## a-HfO₂ with a surface OH coverage of 6.7 per nm², reaction O-H* + HfCpCl3 → O-Hf(C5H5)Cl2* + HCl (HfCpCl3 = trichloro(cyclopentadienyl)hafnium) at a full inhibitor layer of aniline (bound by aniline + OH* → C6H6N* + H2O; 4.2 per nm²), 10 Pa gas pressure, 1.19 nm² cell
transition-state theory on r2SCAN+rVV10 results
remark: not checked against measurements; a higher saddle may lie on the way; from a constrained structure, not a true saddle; one patch of a glass that a learned potential made; the products lie above the transition state; with estimated vibrations
log10 of net reaction events per site per second at 150 °C, disregarding competing reactions: -26.1
log10 of net reaction events per site per second at 250 °C, disregarding competing reactions: -21.6
log10 of net reaction events per site per second at 350 °C, disregarding competing reactions: -18.6